Calculated properties

Compound, Symmetry, System, Functional, Computed widest gap near the Fermi level [eV], Computed gap between filled and empty levels [eV]
Al6As5Sb, Pmm2, "Si substituting for Al (site 1 of 4), 1 in 12", PBEsol+D3(BJ), 0.702, 0.000